Calculated properties

We ran RPBE ΔSCF on r2SCAN+rVV10 geometries on a C atom (in C7H20NSi, which has no bond to the surface; bonded to 3 H and Si; C-Si 1.87 Å) of reacted SiMe3(NEt2) (turned into C7H20NSi (with H from the slab, with no bond to the surface)) on Ru(0001), with a full layer of H in fcc hollows (coverage 0.99 per nm²) (remark: its lab check passed, but had no case like this; other products may be lower; a charge-transfer final state, so the main line may lie higher) and found that its core-level C 1s binding energy (from the Fermi level, calibrated to one measured line) is 286.09 eV.
When a C atom (in C4H10Al; bonded to 3 H and C; one of 2 alike) of the adsorbed product of the step O-H* + AlEt3 → O-AlEt2* + C2H6 on amorphous HfO2 with 6.7 OH per nm² (coverage 0.84 per nm²) is calculated with PBEsol ΔSCF on r2SCAN+rVV10 geometries (remark: its lab check passed, but had no case like this; one small patch, and a learned potential made the glass; the product may have lower forms), the core-level C 1s binding energy (from the vacuum level of the adsorbate-free surface, calibrated to one measured line) is 288.86 eV.
We ran PBEsol ΔSCF on r2SCAN+rVV10 geometries on a C atom (bonded to 3 H and Si; C-Si 1.87 Å; one of 5 alike) of intact adsorbed SiMe3(NHSiMe3) on dried amorphous SiO2, with strained, exposed Si and 1.4 free OH per nm² (coverage 0.69 per nm²) (remark: its lab check passed, but had no case like this; one small patch, and a learned potential made the glass; the surface is metastable, as it has a lower form) and found that its core-level C 1s binding energy (from the vacuum level of the adsorbate-free surface, calibrated to one measured line) is 290.58 eV.
We ran HSE06 ΔSCF on r2SCAN+rVV10 geometries on a C atom (bonded to 3 H and Al; one of 2 alike) of intact adsorbed AlMe2Cl on 4H-SiC(0001) with each outermost Si capped by one OH (θ = 1.02 nm⁻²) (remark: its lab check passed, but had no case like this; an idealized termination) and found that its core-level C 1s binding energy (from the vacuum level of the adsorbate-free surface, calibrated to one measured line) is 287.60 eV and its core-level C 1s binding-energy shift (relative to the substrate's own line) is -0.25 eV.
We ran HSE06 ΔSCF on r2SCAN+rVV10 geometries on a C atom (in C6H5S; bonded to 2 C and S) of reacted PhSH (split into C6H5S (on Zr) and H (on O)) on hydroxylated monoclinic ZrO2(-111), with 4.5 bridging OH per nm² (coverage 0.75 per nm²) (remark: its lab check passed, but had no case like this; other products may be lower) and found that its core-level C 1s binding energy (from the vacuum level of the adsorbate-free surface, calibrated to one measured line) is 289.58 eV.
We ran PBEsol ΔSCF on r2SCAN+rVV10 geometries on a C atom (bonded to 2 H, C and S) of intact adsorbed EtSH on pristine W(110) (θ = 0.88 nm⁻²) (remark: its lab check passed, but had no case like this; at best metastable, as a reacted form is lower) and found that its core-level C 1s binding energy (from the Fermi level, calibrated to one measured line) is 285.08 eV.
We ran HSE06 ΔSCF on r2SCAN+rVV10 geometries on a C atom (in CH3; bonded to 3 H, and to Ga of the surface) of reacted AlMe3 (split into C2H6Al (on O) and CH3 (on Ga)) on amorphous InGaZnO4 bearing 6.9 OH groups per square nanometer (θ = 0.86 nm⁻²) (remark: its lab check passed, but had no case like this; one small patch, and a learned potential made the glass; the surface is metastable, as it has a lower form; other products may be lower) and found that its core-level C 1s binding energy (from the vacuum level of the adsorbate-free surface, calibrated to one measured line) is 288.56 eV.
We ran PBEsol ΔSCF on r2SCAN+rVV10 geometries on a C atom (in C4F5; bonded to C and 2 F; one of 2 alike) of reacted hexafluorobutadiene (split into C4F5 (on Ti) and F (on Ti)) on clean TiN(100) (θ = 0.86 nm⁻²) (remark: its lab check passed, but had no case like this; other products may be lower) and found that its core-level C 1s binding energy (from the Fermi level, calibrated to one measured line) is 288.25 eV.
When a C atom (in C2H3O2; bonded to 2 O and C) of reacted acetic acid (split into C2H3O2 (on Al) and H (on N)) on bare AlN(10-10) (coverage 1.08 per nm²) is calculated with PBEsol ΔSCF on r2SCAN+rVV10 geometries (remark: its lab check passed, but had no case like this; other products may be lower; less sure, as electrons probably drifted into a level that the hole pulls down), the core-level C 1s binding energy (from the vacuum level of the adsorbate-free surface, calibrated to one measured line) is 293.78 eV.
We ran r2SCAN ΔSCF on r2SCAN+rVV10 geometries on a C atom (bonded to O and 2 C, and to Ir of the surface; C-O 1.41 Å, C-C 1.44 to 1.50 Å, C-surface Ir 2.17 Å) of intact adsorbed acetylacetone (enol) on pristine Ir(111) (θ = 0.98 nm⁻²) (remark: its lab check passed, but had no case like this) and found that its core-level C 1s binding energy (from the Fermi level, calibrated to one measured line) is 285.77 eV.
We ran RPBE ΔSCF on r2SCAN+rVV10 geometries on a C atom (in C2H6Si; bonded to 3 H and Si, and to Mo of the surface) of the adsorbed product of the step SiMe3* → SiMe2* + Me* (earlier: SiMe3(NMe2) dissociates at its bond to NMe2) on pristine Mo(110) (θ = 0.89 nm⁻²) (remark: its lab check passed, but had no case like this; the product may have lower forms) and found that its core-level C 1s binding energy (from the Fermi level, calibrated to one measured line) is 283.99 eV.
We ran PBEsol ΔSCF on r2SCAN+rVV10 geometries on a C atom (bonded to 3 H and C) of intact adsorbed BuSH on pristine C54 TiSi2(001) (θ = 0.64 nm⁻²) (remark: its lab check passed, but had no case like this; the thin slab distorts; the surface is metastable, as it has a lower form) and found that its core-level C 1s binding energy (from the Fermi level, calibrated to one measured line) is 285.35 eV.